| Compound | Symmetry | Case | Method | Remark | Result |
|---|---|---|---|---|---|
| Ru | #194 | Hf_Ru at the prismatic ⟨a⟩ edge dislocation, b = 1/3⟨11-20⟩, ξ ∥ [0001], gliding on (1-100), periodic images of the defect 8.5 Å apart along the line | r2SCAN on PBEsol geometries | this method missed its lab check in other metals | binding energy to the dislocation (positive if they attract) 2.16 eV |
| W | #229 | Sn_W at the 71° mixed 1/2⟨111⟩ dislocation, Burgers vector b = 1/2⟨111⟩, ξ = ⟨111⟩, glide on (110), linear defect density of 1 per 8.2 Å | RPBE on PBEsol geometries | the same calculation in r2SCAN missed its lab check | binding energy to the dislocation (positive if they attract) 1.29 eV |
| Si | Fd-3m | Pt on Si's site at the 30° Shockley partial, Burgers vector 1/6⟨112⟩, line along ⟨110⟩, glide plane (111), core structure: glide set, with its core atoms paired along the line, one defect per 15.4 Å of line | r²SCAN | this method missed its lab check | binding energy to the dislocation (positive if they attract, charge 0) 1.05 eV; binding energy to the dislocation (positive if they attract, charge -1) 1.22 eV |
| Mo | #229 | Ar solute substituting for Mo at the edge dislocation with Burgers vector 1/2⟨111⟩, Burgers vector b = 1/2⟨111⟩, ξ = ⟨112⟩, glide on (110), linear defect density of 1 per 7.7 Å | r2SCAN on PBEsol geometries | this method missed its lab check in other metals | binding energy to the dislocation (positive if they attract) 2.44 eV |
| GaAs | #216 | magnesium replacing gallium at the arsenic core of the Lomer edge dislocation, Burgers vector 1/2⟨110⟩, line along ⟨110⟩, glide plane (001), core structure: 5/7 ring, one defect per 16.0 Å of line | r²SCAN | this method missed its lab check in Si; the clean dislocation would itself be charged; includes the potential of a charged line, which depends on the cell; the crystal between the cell's cores is strongly sheared | binding energy to the dislocation (positive if they attract, charge -1) 1.23 eV |
| GaN | #186 | Mn_Ga at an (a+c)-type threading mixed dislocation, b = 1/3⟨11-23⟩, line direction [0001], slip plane (1-100), lowest-energy core found, one defect every 10.4 Å along the line | dielectric-dependent r2SCAN hybrid on r2SCAN geometries | the same calculation in r2SCAN missed its lab check in Si; may not be converged with the cell's size | binding energy to the dislocation (positive if they attract, charge 0) 1.72 eV |
| SiC | #216 | H_i at the Si core of the Lomer edge dislocation, Burgers vector 1/2⟨110⟩, line along ⟨110⟩, glide plane (001), core structure: 5/7 ring, one defect per 12.3 Å of line | r²SCAN | this method missed its lab check in Si; the crystal between the cell's cores is strongly sheared | binding energy to the dislocation (positive if they attract, Fermi level 0.34 eV above the valence band) 2.23 eV; binding energy to the dislocation (positive if they attract, Fermi level 1.66 eV above the valence band) 1.73 eV |
| Ir | #225 | Bi solute substituting for Ir at the edge dislocation with Burgers vector 1/2⟨110⟩, Burgers vector b = 1/2⟨110⟩, ξ = ⟨112⟩, glide on (111), linear defect density of 1 per 9.4 Å | GGA-PBEsol | the same calculation in r2SCAN missed its lab check in other metals | binding energy to the dislocation (positive if they attract) 2.50 eV |